First-principles data

gaseous NiS (name: nickel monosulfide) was studied in ωB97M-V//ωB97X-D3(BJ) (remark: a ground state's spin is unsure), where its S 3p character of the added electron's orbital in the geometry-optimised anion equals 72 %, its Ni 3d character of the added electron's orbital in the geometry-optimised anion equals 23 %, its proportion of the added electron's orbital lying outside the occupied shells of the free atoms at the optimized anion geometry equals 5 % and its root-mean-square (RMS) radius of the orbital occupied by the extra electron in the geometry-optimized anion equals 1.7 Å.